Calculations on BiIn (No. 87) with DFT-r2SCAN yield a cell length a of 12.16 Å and a c of 3.282 Å.
Calculations on a Mn substitutional on Hf in ordered Hf₀.₅Ti₁.₅C (No. 164) (25% Mn) with DFT-PBEsol yield a cell length a of 6.117 Å, a c of 4.933 Å, a ⟨d⟩ from the doped site to its 3 NNs of 1.969 Å and a ΔV_atom/V_atom of -3.222 %.
With DFT-r2SCAN, we obtain for In₂Ir₃Sc₂ (No. 8) a cell length a of 7.873 Å, a cell length b of 4.542 Å, a c of 7.698 Å, a crystallographic density D_x of 11.50 g/cm^3, an average nearest-neighbor distance of 2.722 Å and a mean Sc–neighbor distance (11 nearest neighbors) of 2.953 Å.
Calculations on a Zr substitutional on Sr in Ga₃Pd₂Sr (No. 191) (16.7% Zr) with DFT-r2SCAN yield a cell length a of 5.468 Å, a c of 4.210 Å, a ⟨d⟩ from the doped site to its 18 NNs of 3.286 Å and a ΔV_atom/V_atom of -2.367 %.
Calculations on SeTa₃Te₇W (No. 8) with r²SCAN+rVV10 (remark: doubtful: the cell's symmetry or starting geometry may have kept it from a lower structure) yield a cell length a of 6.278 Å and a cell length b of 3.623 Å.
Calculations on a P substitutional on Ge (site 2 of 5) in CGe₇ (No. 25) (14.3% P) with DFT-r2SCAN yield a cell length a of 3.887 Å, a cell length b of 7.738 Å, a c of 5.130 Å, an average nearest-neighbor distance at the doped site of 1.834 Å and a ΔV_atom/V_atom of -2.298 %.
With DFT-r2SCAN, we obtain for a Nb substitutional on Mo in C₃MoTi₂W (No. 1) (1 in 4) a cell length a of 3.052 Å, a cell length b of 5.266 Å, a c of 5.272 Å, a ⟨d⟩ from the doped site to its 4 NNs of 2.154 Å and a ΔV_atom/V_atom of 0.765 %.
With DFT-PBEsol, we obtain for Fr2ZnCdAs2 (Amm2) a cell length a of 11.76 Å, a cell length b of 4.423 Å, a c of 7.617 Å, a crystallographic density D_x of 6.486 g/cm^3, an average nearest-neighbor distance of 2.978 Å and a mean As–neighbor distance (3 nearest neighbors) of 2.546 Å.
With DFT-r2SCAN, we obtain for Ti4TaRu3Cu2 (Cm) a cell length a of 7.552 Å, a cell length b of 4.360 Å and a c of 9.236 Å.
With DFT-r2SCAN, we obtain for a Ba substitutional on Sr in CuO₃Sr₂ (No. 71) (1 in 10) a cell length a of 3.542 Å, a cell length b of 3.948 Å, a c of 12.64 Å, a ⟨d⟩ from the doped site to its 7 NNs of 2.685 Å and a ΔV_atom/V_atom of 1.812 %.
Calculations on a P substitutional on Se (site 1 of 2) in Se₃Y₄Zn (No. 139) (1 in 12) with DFT-r2SCAN yield a cell length a of 5.789 Å, a c of 11.54 Å, a ⟨d⟩ from the doped site to its 6 NNs of 2.819 Å and a ΔV_atom/V_atom of -0.380 %.
Calculations on a C substitutional on B in BNbPt (No. 63) (1 in 10) with DFT-r2SCAN yield a cell length a of 3.486 Å, a cell length b of 14.02 Å, a c of 3.100 Å, a ⟨d⟩ from the doped site to its 2 NNs of 1.665 Å and a ΔV_atom/V_atom of -0.371 %.
Calculations on a Sn substitutional on Sb in Hf₆InSb (No. 200) (1 in 4) with DFT-r2SCAN yield a cell length a of 5.561 Å, a ⟨d⟩ from the doped site to its 12 NNs of 3.121 Å and a ΔV_atom/V_atom of 0.132 %.
Calculations on Ba₃NiO₄ (No. 167) with DFT-PBEsol yield a cell length a of 7.738 Å, a c of 16.49 Å, a crystallographic density D_x of 6.229 g/cm^3, an average nearest-neighbor distance of 2.258 Å and a mean nearest-neighbor distance d_NN(O) of 2.035 Å.
With DFT-r2SCAN, we obtain for I₅InPb₂ (No. 69) a cell length a of 12.68 Å, a cell length b of 12.68 Å and a c of 15.43 Å.
Calculations on Se₈Ta₃W (No. 8) with r²SCAN+D3(BJ) yield a cell length a of 13.03 Å, a cell length b of 3.410 Å, a c of 11.83 Å, a crystallographic density D_x of 8.684 g/cm^3, an average nearest-neighbor distance of 2.560 Å and a β (conventional cell) of 98.68 deg. In experiments on W0.25Ta0.75Se2 (alloy, CdCl2 type, R-3m), the density is 8.79 g/cm³ (powder, X-ray density).
With DFT-r2SCAN, we obtain for a Pb substitutional on Bi in BiIrS (No. 29) (1 in 8) a cell length a of 6.197 Å, a cell length b of 6.169 Å, a c of 6.204 Å, a ⟨d⟩ from the doped site to its 4 NNs of 2.716 Å and a ΔV_atom/V_atom of -0.137 %.
With DFT-r2SCAN, we obtain for Cd₂S₂SeZn (No. 146) a cell length a of 7.074 Å and a c of 20.23 Å.
Calculations on a Ga substitutional on Ge in Cu₂GePd₆ (No. 12) (1 in 4) with DFT-r2SCAN yield a cell length a of 8.225 Å, a cell length b of 3.988 Å, a c of 7.920 Å, a ⟨d⟩ from the doped site to its 12 NNs of 2.718 Å and a ΔV_atom/V_atom of -0.123 %.
Calculations on a Pd substitutional on Cu in Au₅Cu₂InSn₈ (No. 2) (1 in 4) with DFT-r2SCAN yield a cell length a of 4.346 Å, a cell length b of 7.604 Å, a c of 11.76 Å, a ⟨d⟩ from the doped site to its 8 NNs of 2.771 Å and a ΔV_atom/V_atom of 0.355 %.
With DFT-HSE06, we obtain for Cd₂Cs₂Po₂S (No. 12) a cell length a of 15.04 Å, a cell length b of 4.778 Å, a c of 9.212 Å, a crystallographic density D_x of 5.546 g/cm^3, an average nearest-neighbor distance of 2.905 Å and a β (conventional cell) of 121.7 deg.
With DFT-r2SCAN, we obtain for a Sb substitutional on Se (site 1 of 3) in ordered Cd₀.₅Hg₀.₅Se₀.₅Te₀.₅ (No. 156) (1 in 9) a cell length a of 4.508 Å, a c of 22.12 Å, a ⟨d⟩ from the doped site to its 4 NNs of 2.731 Å and a ΔV_atom/V_atom of 0.686 %.
With DFT-r2SCAN, we obtain for a Ta substitutional on W in Al₂Ti₃W₃ (No. 155) (1 in 12) a cell length a of 7.147 Å, a c of 8.606 Å, a ⟨d⟩ from the doped site to its 14 NNs of 2.928 Å and a ΔV_atom/V_atom of 0.632 %.
Calculations on Al₂Ga₅P₇ (No. 160) with DFT-r2SCAN yield a cell length a of 3.861 Å and a c of 66.20 Å.